tetragonal Lu₄AsS₃ (space group I4/mmm, #139) | r2SCAN+rVV10 | calculated density: 9.05 g cm⁻³ | formation energy with respect to competing phases: 0 meV per atom | cohesive energy per atom: 5.87 eV/atom | density of states at the Fermi level: 0.35 per eV per atom
orthorhombic CdAlSbSe (space group Pca2₁, #29) | r2SCAN+rVV10 | calculated density: 4.96 g cm⁻³ | formation energy with respect to competing phases: 12 meV per atom | cohesive energy per atom: 3.14 eV/atom
monoclinic Tb₂Pd₅Ge₂ (space group C2/m, #12) | r2SCAN | calculated density: 10.16 g cm⁻³ | formation energy with respect to competing phases: 79 meV per atom | density of states at the Fermi level: 0.42 per eV per atom
monoclinic Ta₂PtTe₇ (space group C2/m, #12) | r2SCAN+D4 | calculated density: 8.57 g cm⁻³ | formation energy with respect to competing phases: 8 meV per atom | density of states at the Fermi level: 0.15 per eV per atom